Simulation summary

| compound | symmetry | system | functional | formation energy E_f [eV] |
|---|---|---|---|---|
| ordered Hf₀.₇₅Zr₀.₂₅C | Pmmm, orthorhombic | neutral antisite Hf on the Zr sublattice (Hf_Zr), 32-atom supercell, elemental reference states | r²SCAN | -0.2 |
| Ta₂O₅ | Pbam, orthorhombic | neutral O vacancy (V_O) (site 1 of 3), O-rich limit, 28-atom supercell | GGA-PBE | 5.9 |
| In₃Te₄ | Fd3̄m, cubic | neutral antisite Te on the In sublattice (Te_In) (6-fold site), In-rich limit, 28-atom supercell | r²SCAN | 2.7 |
| RuCuAl₄ | R3̄m, rhombohedral | neutral Cu vacancy (V_Cu), 24-atom supercell, elemental reference states | PET-MAD-S 1.6 (machine-learned potential) | 1.3 |